Calculated properties

Formula  Space group  Case  Method  Remark  Result
1T-HfS2  P-3m1  Cr on Hf's site  r²SCAN+rVV10 with HSE06 band edges  a further charge may be stable; this method missed its lab check  highest stable charge 0.00 e; lowest stable charge -1 e
3-layer MoSe2 with AbA BcB AbA stacking  -  stacking written from the bottom layer up, anion sites capitalized, field-effect doping with two symmetric gates, 300 K electronic temperature, no relaxation upon doping  rev-vdW-DF2  not checked against measurements; rough if the carriers fill a light pocket  Fermi level minus the valence band maximum with 3×10¹³ holes per cm² -63 meV; Fermi level minus the valence band maximum with 1×10¹³ holes per cm² -7 meV; Fermi level minus the valence band maximum with 0.3×10¹³ holes per cm² 33 meV; Fermi level minus the conduction band minimum with 0.3×10¹³ electrons per cm² -70 meV; Fermi level minus the conduction band minimum with 1×10¹³ electrons per cm² -37 meV; Fermi level minus the conduction band minimum with 3×10¹³ electrons per cm² -3 meV
w-AlN  -  chlorine atom occupying a nitrogen lattice site (Cl_N), charge state +2  r²SCAN  -  distance from Cl to Al (the 3 nearest Al) 2.28 Å; stretching force constant between Cl and Al (the 3 nearest Al) 4.8 eV/Å²; distance from Cl to Al (the 4th nearest Al) 2.48 Å; stretching force constant between Cl and Al (the 4th nearest Al) 1.1 eV/Å²
CF2 adsorbed on bare NiAl(110)  -  coverage 1.08 per nm², reacted: split into CF (on Al and Ni) and F (on Al), 1 C-F bond opened  vdW-DF2  the same calculation in r2SCAN+rVV10 missed its lab check; other products may be lower  reactive adsorption energy from the gas (negative if exothermic) -3.01 eV
polar orthorhombic (Pca21) Hf0.5Zr0.5O2 with Mg on 3.12% of the cation sites and compensating vacancies on 1.56% of the O sites  -  zero stress, single Zr16Hf15MgO63 SQS, lowest-energy unconstrained switching path found, 32 f.u. reversed  r²SCAN+rVV10  not checked against measurements; its saddle is one of uniform reversal  switching barrier 44.9 meV per formula unit
aqueous cleavage of the Si-N bond of Si(OSi(OH)3)(OH)2-NHSiH3 (a cluster model of nitride with silica on it) by HF  -  3 additional explicit H₂O, etchant at 1 mol L⁻¹, associative reaction path  PBE0-D3(BJ)/SMD//B3LYP-D4  this method missed its lab check  Gibbs energy of the reactant complex relative to the separated reactants (25 °C) 13.9 kJ/mol; Gibbs energy of the first transition state relative to the separated reactants (Si-F forms, 25 °C) 38.2 kJ/mol; Gibbs energy of the intermediate relative to the separated reactants (adduct, 25 °C) -12.5 kJ/mol; Gibbs energy of the second transition state relative to the separated reactants (Si-N breaks, 25 °C) -1.2 kJ/mol; Gibbs energy of the product complex relative to the separated reactants (25 °C) -41.0 kJ/mol
gas-phase reaction AlCl2(Me-amd) → AlCl2 + Me-amd  -  Me-amd: N,N'-dimethylacetamidinato  PBE0-D3(BJ)  not checked against measurements  bond dissociation enthalpy at 298 K 498.4 kJ/mol; reaction entropy at 298 K and 1 bar 186 J/(mol K)
transition state of the first step in aqueous-phase Si-O cleavage of the SiO2 model compound Si(OH)2F-OSiH3 by H3PO4 plus H3O⁺  -  3 further explicit waters, etchant at 1 mol/L, its parts already together, associative path; at this point: Si-O forms  B3LYP-D4/C-PCM  -  Si-O distance (bond to the leaving group) 1.621 Å; magnitude of the imaginary frequency 133 cm-1; Si-O distance (forming bond) 2.240 Å; angle between the forming bond and the bond to the leaving group 82 degrees